First-principles data

gas-phase protolysis Pt(MeCp)(CH3)3 + HI → Pt(CH3)3I + MeCpH, MeCpH: 1-methylcyclopentadiene / r²SCAN-D4//ωB97X-D3(BJ) (remark: the same calculation in ωB97M-V missed its lab check on activation energies) / activation enthalpy at 298 K (from separated reactants, singlet path): 32.7 kJ/mol
amorphous In-Ga-Zn oxide (In:Ga:Zn = 2:1:1), O atom (bonded to 2 In and 1 Ga; 3.56 Å from the defect) at interstitial H (charge +1; as a hydroxyl; nearest metals In at 2.6 Å, In at 2.8 Å, In at 2.8 Å, In at 3.0 Å and Ga at 3.1 Å) / LAK on r²SCAN geometries (remark: such values missed their lab check; a learned potential made the glass) / quadrupole coupling C_Q of ¹⁷O: -4.22 MHz
F_O in amorphous In-Ga-Zn-O (In:Ga:Zn = 1:1:2), O site coordinated by two Zn (1.98, 2.13 Å) and two In (2.11, 2.21 Å) in the pristine host, Fermi level at CBM, relative to ½F2 and ½O2 / DFT-r2SCAN (remark: a learned potential made the glass; not checked against measurements; one site in one model) / formation energy (charge +1): -0.85 eV
amorphous indium gallium oxide with an atomic In:Ga ratio of 3:1, Ga atom (bonded to 4 O; 3.33 Å from the defect) at an O vacancy (charge 0; the missing O was bonded to 2 In and 2 Ga; nearest metals Ga at 1.8 Å, In at 1.9 Å, Ga at 2.2 Å, In at 2.7 Å and Ga at 3.3 Å) / DFT-r2SCAN (remark: such values missed their lab check; a learned potential made the glass; it may ionize in a larger cell) / quadrupole coupling C_Q of ⁷¹Ga: -10.5 MHz / field-gradient asymmetry η: 0.79
Hf2SnC MAX phase, r2SCAN lattice parameters and atomic positions / PBEsol + Boltzmann transport with a constant mean free path (remark: the same calculation in r2SCAN missed its lab check) / apparent carrier density from the size of the mean Hall coefficient at 295 K: 4.45 ×10²² cm⁻³ / Hall mobility at 295 K per nm of mean free path: 0.999 cm²/(V s)
Ru [P6_3/mmc], constant hydrostatic P = −2 GPa, tension ∥ [2-1-10], other σ_ij relaxed, σ and ε referenced to the state under P alone / DFT-r2SCAN / true tensile stress (at 1% tensile strain): 4.77 GPa / true tensile stress (at 2.5% tensile strain): 11.2 GPa / true tensile stress (at 5% tensile strain): 19.9 GPa / true tensile stress (at 7.5% tensile strain): 25.9 GPa / true tensile stress (at 10% tensile strain): 29.4 GPa / true tensile stress (at 12.5% tensile strain): 30.2 GPa
reaction Rh(cod)(Cp)* + O* → Rh(cyclo[CCHCHCHCH])(cod)* + OH* on Rh(111) precovered with 7.6 O per nm², 1.57 nm² cell, cod: 1,5-cyclooctadiene / harmonic transition-state theory on r²SCAN+rVV10//rev-vdW-DF2 (remark: the same calculation in rev-vdW-DF2 missed its lab check on clean surfaces' barriers; the layer rearranges into a higher form than its reference, and a lower one may exist; the search may have missed a lower arrangement of the layer; the slab's lower magnetic state isn't used; may be too fast, as any rise to the separated fragments isn't counted) / log10 of the forward rate constant in s⁻¹ (200 °C, per site at unit coverages): 8.1 / log10 of the forward rate constant in s⁻¹ (300 °C, per site at unit coverages): 8.9 / log10 of the forward rate constant in s⁻¹ (400 °C, per site at unit coverages): 9.5
non-crystalline In–Ga–Zn oxide with [In]:[Ga]:[Zn] = 1:3:2, O atom (bonded to 1 Ga and 2 Zn; to 2 Ga and 2 Zn without the defect; 2.86 Å from the defect) at an O vacancy (charge +2; the missing O was bonded to 3 Ga; nearest metals Ga at 1.7 Å, Ga at 1.9 Å, Zn at 3.1 Å, Zn at 3.3 Å and Ga at 3.4 Å) / LAK on r²SCAN geometries (remark: such values missed their lab check; a learned potential made the glass; includes a lasting rearrangement of the glass) / quadrupole coupling C_Q of ¹⁷O: 4.25 MHz
Co(CO) adsorbed on silicon-terminated CoSi2(111) after deposition of 16.1 at./nm² of silicon, cell cross-section 1.12 nm^2 / rev-vdW-DF2 / shortest bond from adsorbate Co to surface Si: 2.16 Å / Co-C bond length within the adsorbate: 1.77 Å / C-O bond length within the adsorbate: 1.16 Å
aqueous-phase reaction between H2O and Ge(OH)2(OGeH3)2 forming GeH3(OH) and Ge(OH)3(OGeH3), in pure water, 1 M undissociated molecules, continuum solvation only / DLPNO-CCSD(T)/CBS//B3LYP-D4 plus ωB97M-V/SMD solvation (remark: checked against only a few measurements) / Gibbs energy of reaction at 25 °C: -3.6 kJ/mol
reaction SiH(SiH3)2-SiH3 + H3PO4 (Si-Si cleavage, aqueous, Si cluster model), with 3 extra water molecules treated explicitly, 1 mol L⁻¹ etchant, direct pathway involving no adduct / ωB97M-V/SMD//B3LYP-D4 (remark: this method missed its lab check) / Gibbs energy of the reactant complex relative to the separated reactants (25 °C): 30.9 kJ/mol / Gibbs energy of the transition state relative to the separated reactants (Si-O forms, Si-Si breaks and 2 H transfers, 25 °C): 146.4 kJ/mol / Gibbs energy of the product complex relative to the separated reactants (25 °C): -35.2 kJ/mol
beta-Si3N4, Fe_Si, charge -2, spin 2, about Cs symmetry, nucleus: N with 2 Si at 1.66 Å and 1 Fe at 1.97 Å, 1.97 Å from the atom with the most spin / DFT-HSE06 / principal ¹⁴N hyperfine value (smallest in size): 2.31 MHz / principal ¹⁴N hyperfine value (middle in size): 2.67 MHz / principal ¹⁴N hyperfine value (largest in size): 4.11 MHz / core-polarization part of the isotropic ¹⁴N hyperfine coupling: -0.46 MHz
InGaZnO4 in a low-density amorphous state at 4.75 g/cm³, Zn atom (bonded to 5 O at 1.91 to 2.35 Å), pristine structure from quench run 8 / LAK on r²SCAN geometries (remark: such values missed their lab check; a learned potential made the glass) / quadrupole coupling C_Q of ⁶⁷Zn: -33.5 MHz
aqueous-phase Si–C scission by HF in the Si(OH)3-CH2SiH3 cluster model of SiC or SiCO, 4 additional explicit H₂O, etchant at 1 mol L⁻¹, alternative pathway (associative) rather than the lowest found / PBE0-D3(BJ)/SMD//B3LYP-D4 (remark: this method missed its lab check) / Gibbs energy barrier at 25 °C (largest rise from the reactants or any minimum reached first): 169.0 kJ/mol
V_O in amorphous In-Ga-O (In:Ga = 1:2 at. ratio), 180-atom supercell, sample 3 / DD-PBE0 + transition-state theory with r²SCAN prefactors (remark: a learned potential made the glass; not checked against measurements; the highest saddle's energy is only estimated) / log10 of the defect's diffusivity in cm²/s (at 100 °C, Fermi level at the conduction band minimum, with trapping at charge 0): -22.0 / log10 of the defect's diffusivity in cm²/s (at 200 °C, Fermi level at the conduction band minimum, with trapping at charge 0): -17.3 / log10 of the defect's diffusivity in cm²/s (at 300 °C, Fermi level at the conduction band minimum, with trapping at charge 0): -14.2 / log10 of the defect's diffusivity in cm²/s (at 400 °C, Fermi level at the conduction band minimum, with trapping at charge 0): -12.1
YCu2Si2 [I4/mmm], averaged over orientations, single crystal with fully diffuse surfaces / r²SCAN + a Boltzmann size-effect model (remark: not checked against measurements; its bulk resistivity comes from a calculation that missed its lab check) / thin-film resistivity at 295 K (5 nm thick): 24.4 μΩ cm / thin-film resistivity at 295 K (10 nm thick): 17.5 μΩ cm / thin-film resistivity at 295 K (20 nm thick): 13.7 μΩ cm / thin-film resistivity at 295 K (50 nm thick): 11.3 μΩ cm